Task: estimate the PBEsol result for Pt_5 on clean Ta-terminated θ-TaN(0001) (unreacted on the surface) (remark: the same calculation in r2SCAN+rVV10 missed its lab check).
Answer: energy of the heaped or upright form less the flat-lying form 2.55 eV